Simulation summary

According to DFT-PBEsol, a (001) film of Mg<sub>6</sub>Pt<sub>5</sub>Ag (film thickness ca. 14 Å, Miller indices {101} in the underlying tetragonal lattice, Zn substitution at the outermost Mg positions) has a near-Fermi-level density of states (DOS, window half-width ≈ 0.2 eV) of 0.288 states/eV per atom.

At the HISS level, PdCo2Ge2 in P4/mbm shows a near-Fermi-level density of states (DOS, window half-width ≈ 0.2 eV) of 0.356 states/eV per atom.

According to DFT (LDA), Pd3ZnIn2 in P4/mmm has a near-Fermi-level density of states (DOS, window half-width ≈ 0.2 eV) of 0.355 states/eV per atom.

According to DFT (LDA), a (0001) film of Mg2CuAl (about 13 Å thick (on the ordered crystal's own axes), with Ca for the outermost Mg) has a near-Fermi-level density of states (DOS, window half-width ≈ 0.2 eV) of 0.486 states/eV per atom.

According to HISS, LaCu<sub>2</sub>GaSn in #129 (remark: doubtful) has a near-Fermi-level density of states (DOS, window half-width ≈ 0.2 eV) of 0.357 states/eV per atom.

According to DFT-r2SCAN, a Sc<sub>3</sub>Ru<sub>2</sub>Co(101) slab in #123 (film 11.9 angstroms in thickness) has a near-Fermi-level density of states (DOS, window half-width ≈ 0.2 eV) of 0.849 states/eV per atom.

According to DFT-HSE06, the (10-10) surface of Sc3RuPt2 in P-3m1 (3.9 Å film) has a near-Fermi-level density of states (DOS, window half-width ≈ 0.2 eV) of 0.410 states/eV per atom.

At the HISS level, a TiIr<sub>3</sub>(0001) slab in #194 (film 8.8 angstroms in thickness) shows a near-Fermi-level density of states (DOS, window half-width ≈ 0.2 eV) of 0.671 states/eV per atom.

At the DFT-r2SCAN level, a Zr<sub>4</sub>TaC<sub>4</sub>(100) slab in #87 (film 3.6 angstroms in thickness) shows a near-Fermi-level density of states (DOS, window half-width ≈ 0.2 eV) of 0.808 states/eV per atom.

At the DFT-PBEsol level, LaY<sub>2</sub>RhPd<sub>2</sub>Sn<sub>3</sub> in #38 shows a near-Fermi-level density of states (DOS, window half-width ≈ 0.2 eV) of 0.502 states/eV per atom.

According to DFT-r2SCAN, CoPt<sub>2</sub> in #139 has a near-Fermi-level density of states (DOS, window half-width ≈ 0.2 eV) of 0.667 states/eV per atom, an avg. Fermi velocity v<sub>F</sub> of 5.480 10⁵ m/s, a DOS spin polarization near E<sub>F</sub> of -48.88 % and a max. atomic spin moment m<sub>s</sub> of 2.243 μ_B.

At the r2SCAN+SOC level, Ta<sub>4</sub>W<sub>3</sub> in #8 shows a near-Fermi-level density of states (DOS, window half-width ≈ 0.2 eV) of 0.763 states/eV per atom.

According to optB88-vdW, a Pd<sub>2</sub>Cu<sub>2</sub>Sn(100) slab in #12 (film 12.6 angstroms in thickness) has a near-Fermi-level density of states (DOS, window half-width ≈ 0.2 eV) of 0.391 states/eV per atom.

At the DFT-r2SCAN level, the (10-10) surface of Ti3Ir2Zn3 in P-62m (18.1 Å film) shows a near-Fermi-level density of states (DOS, window half-width ≈ 0.2 eV) of 0.683 states/eV per atom.

According to DFT-HSE06, a (100) film of TaRu<sub>2</sub>Ge (≈8-Å-thick layer with the outermost Ru substituted by Cu, indices in the ordered crystal's lattice basis) has a near-Fermi-level density of states (DOS, window half-width ≈ 0.2 eV) of 0.386 states/eV per atom.

At the DFT (LDA) level, the (100) surface of Fe3Ni2 in Pmna (6.0 Å film) shows a near-Fermi-level density of states (DOS, window half-width ≈ 0.2 eV) of 1.107 states/eV per atom, a DOS spin polarization near E<sub>F</sub> of -69.80 % and a max. atomic spin moment m<sub>s</sub> of 2.846 μ_B.

According to DFT-PBEsol, LaScRhSi<sub>2</sub> in #119 has a near-Fermi-level density of states (DOS, window half-width ≈ 0.2 eV) of 0.483 states/eV per atom, an isotropic shear modulus μ (Hill approximation) of 41.73 GPa, a Young's modulus (Voigt–Reuss–Hill average) of 111.8 GPa, a c<sub>11</sub> of 146.6 GPa, a c<sub>12</sub> of 123.8 GPa and a c<sub>13</sub> of 77.24 GPa.

According to DFT-HSE06, La<sub>2</sub>Sc in #155 has a near-Fermi-level density of states (DOS, window half-width ≈ 0.2 eV) of 1.207 states/eV per atom.

According to DFT-PBEsol, an Ir<sub>3</sub>Zn<sub>2</sub>Ga(010) slab in #65 (film 12.7 angstroms in thickness) has a near-Fermi-level density of states (DOS, window half-width ≈ 0.2 eV) of 0.793 states/eV per atom.

At the HSE06+D3(BJ) level, a sheet of Hf<sub>2</sub>TaS<sub>5</sub>Te in #8 (layer count 1) shows a near-Fermi-level density of states (DOS, window half-width ≈ 0.2 eV) of 0.280 states/eV per atom.

At the r2SCAN+SOC level, Sc4HfAl2 in R-3m shows a near-Fermi-level density of states (DOS, window half-width ≈ 0.2 eV) of 0.957 states/eV per atom.

According to DFT-HSE06, the (010) surface of MnFeB2 in Amm2 (7.2 Å film) has a near-Fermi-level density of states (DOS, window half-width ≈ 0.2 eV) of 0.274 states/eV per atom, a DOS spin polarization near E<sub>F</sub> of 0.73 % and a max. atomic spin moment m<sub>s</sub> of 3.647 μ_B.

At the DFT (LDA) level, HfTe5 in Cm shows a near-Fermi-level density of states (DOS, window half-width ≈ 0.2 eV) of 0.052 states/eV per atom.

According to r2SCAN+rVV10, Ni<sub>5</sub>SnSe<sub>2</sub> in #139 has a near-Fermi-level density of states (DOS, window half-width ≈ 0.2 eV) of 0.584 states/eV per atom.